When HfZrTi2Ge4Si4 [C222] is calculated with PET-OMAD-S (machine-learned potential), the shear modulus (VRH average) is 86.99 GPa, the Hill Young's modulus EH is 211.0 GPa, the ω_max(Γ) of the simulation cell is 374.3 cm⁻¹, the mixing enthalpy with respect to F222 ZrTiGe2Si2 and F222 HfTiGe2Si2 is -0.257 meV per atom, the Poisson's ratio (Hill) is 0.213 and the polycrystalline P-wave velocity is 5.947 km s⁻¹. We ran LDA on the (11-20) facet of ordered Si0.5Ge0.5 [P3m1] (hydrogen-terminated film, 6.0 Å thick) and found that its E_surf with the bulk solid and H2 molecules as reference states is 0.178 J/m². When a neutral Ge vacancy (V_{Ge}) (site 5 of 6) in Ge6Si5Sn [P3m1] (48 atoms per supercell, pure elements as reference) is calculated with r2SCAN+rVV10 (remark: doubtful: it includes the strain energy of another functional's geometry), the E_f is 1.02 eV. We ran PBE on the (11-20) surface of HgZnSe2 [R3m] (8.5 Å film) and found that its electron affinity χ is 4.53 eV. When Al2Ga3InN6 [P31m] is calculated with PBEsol, the directionally averaged hole effective mass (harmonic mean) is 0.497 m₀, the shear modulus (VRH average) is 99.67 GPa, the Hill Young's modulus EH is 253.0 GPa, the ω_max(Γ) of the simulation cell is 728.4 cm⁻¹, the mixing enthalpy with respect to P3m1 GaAlN2 and P3m1 GaInN2 is -21.35 meV per atom and the Poisson's ratio (Hill) is 0.269. When the (11-20) facet of LaLuO6Y2 [P3m1] (3.7 Å slab) is calculated with PBEsol, the surface energy γ is 1.13 J/m². We ran r2SCAN on Ge6Sb2Si10W9 [Cm] (dopants close together) and found that its density of electronic states g(E) within roughly 0.4 eV on either side of the Fermi level is 0.212 states/eV per atom and its defect pairing energy (negative when pairing is favourable) is -0.131 eV. We ran PBEsol on O substituting for N (O_{N}) in Cu2FN [P-4m2] (substitution level 1/8) and found that its density of electronic states g(E) within roughly 0.4 eV on either side of the Fermi level is 0.397 states/eV per atom. When FeO12Pb4RuTa2 [I4/mmm] is calculated with PBEsol, the density of electronic states g(E) within roughly 0.4 eV on either side of the Fermi level is 0.183 states/eV per atom, the spin polarization ratio near the Fermi energy is -65.76 % and the largest on-site spin moment is 3.502 μB. When a neutral Hf vacancy (V_{Hf}) (site 1 of 2) in CHf3N2 [C2/m] (30 atoms per supercell, pure elements as reference) is calculated with r2SCAN, the E_f is 3.45 eV. We ran PBE on the (110) surface of rock-salt TiC [Fm-3m] (6.1 Å film) (remark: doubtful: it includes the strain energy of another functional's geometry) and found that its surface energy γ is 3.54 J/m². As measured, TiC (Fm-3m) has a mean surface energy of 1.19 J/m² (polycrystal). When a freestanding sheet of ordered ZrSe1.5Te0.5 [Cm] (layer count 1) is calculated with PBE+D3(BJ), the cleavage energy is 0.46 J/m². We ran PBEsol on CoRh3Ru2 [P3m1] and found that its calculated density is 12.13 g/cm^3, its ⟨dNN⟩ is 2.594 Å, its unit-cell edge length a is 2.647 Å, its c lattice constant is 12.86 Å, its Co–neighbour distance averaged over the 12 closest atoms is 2.602 Å and its Rh–neighbour distance averaged over the 12 closest atoms is 2.656 Å. When the (111) facet of L12 Ni3Ti [Pm-3m] (8.2 Å slab) is calculated with PBEsol, the theoretical band gap Eg is 0.00 eV. We ran PBE on Mo substituting for Nb in TiNbSi2 [Immm] (1 in 8) and found that its density of electronic states g(E) within roughly 0.4 eV on either side of the Fermi level is 0.525 states/eV per atom. When the (110) facet of indium [Fm-3m] (9.8 Å slab) is calculated with PBE, the density of electronic states g(E) within roughly 0.2 eV on either side of the Fermi level is 0.587 states/eV per atom.